Formula; Space group; Theory; Result
BaLa3Ti4O12; P1; r2SCAN+U; "first-order pressure coefficient of the electronic gap -25.6 meV/GPa; computed band gap volume deformation potential 4.20 eV; logarithmic volume derivative of the magnetic moment 0.53; bulk modulus −V(∂P/∂V) 164 GPa"
Cu2FeIrO4; P-3m1; r2SCAN+U; "first-order pressure coefficient of the electronic gap 0.1 meV/GPa; computed band gap volume deformation potential -0.02 eV; computed slope of the minimum direct gap vs. ln(V/V0) -0.78 eV; logarithmic volume derivative of the magnetic moment 0.08; bulk modulus −V(∂P/∂V) 163 GPa"
K2PtCl6-type (NH4)2ReBr6; -; r2SCAN+rVV10; "first-order pressure coefficient of the electronic gap -96.7 meV/GPa; computed band gap volume deformation potential 2.01 eV; computed slope of the minimum direct gap vs. ln(V/V0) 1.63 eV; logarithmic volume derivative of the magnetic moment 0.12; bulk modulus −V(∂P/∂V) 20.8 GPa"
Cs2CeI4Br2; C2/m; r2SCAN+rVV10; "first-order pressure coefficient of the electronic gap 17.0 meV/GPa; computed band gap volume deformation potential -0.22 eV; computed slope of the minimum direct gap vs. ln(V/V0) -0.22 eV; bulk modulus −V(∂P/∂V) 13.1 GPa"